crystal & symmetry & system & theory & remark & net magnetization [μB/atom] & experimental value \\
\hline
Cd5MnPt6 & Immm & - & r2SCAN & - & 0.38 & - \\
Fe₇RhNi₂ & No. 156 & - & v2-sregTM & doubtful & 0.57 & - \\
Sc2MnMoO6 & R3 & - & r2SCAN+rVV10 & - & 0.70 & - \\
TiNi4Cu5 & P4/mmm & on the lattice of TiNi4Al5 & mBEEF & doubtful: the cells may be in different spin or electronic states, so their differences needn't come from the stated change & 0.28 & - \\
infinite-layer PrNiO₂ & - & - & HSEsol & - & 0.74 & - \\
LaCoSi₂ & No. 63 & - & vdW-DF-C09 & - & 0.09 & - \\
UCoP₂ & No. 129 & - & MGGAC & - & 0.62 & - \\
FeIr3 & Pm-3m & +2.25% uniaxial strain along [110], other dimensions held & PBEsol & - & 0.00 & - \\
BaCrS₂ & No. 129 & - & r2SCAN & - & 1.00 & - \\
GaPdMn₂N & No. 123 & - & LDA & not the ground state & 0.75 & - \\
LaNiO₆I & No. 149 & - & r2SCAN & - & 0.22 & - \\
CrCo4Ga3 & P4/mmm & at 4 GPa & HISS & - & 0.86 & CoCr0.25Ga0.75 (alloy) at ambient pressure: saturation moment per atom 0.35 μB (0 K, quenched, bulk magnetic measurements) \\
Mn2Fe3Pd2 & I4mm & on the lattice of Mn2Fe3Ni2 & PBEsol & - & 0.38 & - \\
CrMn₂Pd & No. 225 & cell parameters taken from CrMn₂Ni & r2SCAN & doubtful & 1.27 & - \\
MgMnMo2O8 & P2 & - & HSE06 & - & 0.42 & - \\
Fe₂Pd₆Au & No. 69 & ↑↓↑↓ spin stacking of (100) planes & PBEsol & - & 0.00 & - \\